| formula | theory | remark | result |
|---|---|---|---|
| the gas-phase dissociative ionization e⁻ + Hf(SH) → Hf⁺ + SH + 2 e⁻ | ωB97M-V//ωB97X-D3(BJ) | not checked against measurements; spin-contaminated; an atom's spin-orbit lowering may be too small; the neutral has a lower form | 0 K thermochemical limit for the reaction 10.22 eV |
| the gas-phase reaction FeCp(SiH3)(CO)2 → FeCp(CO)2 + SiH3 | a collision-limit estimate on CCSD(T)//PBE0-D3(BJ) | not checked against measurements; a large T1 diagnostic | log10(k∞,max/s⁻¹) at 200 °C -10.7; log10(k∞,max/s⁻¹) at 300 °C -5.5; log10(k∞,max/s⁻¹) at 400 °C -1.8 |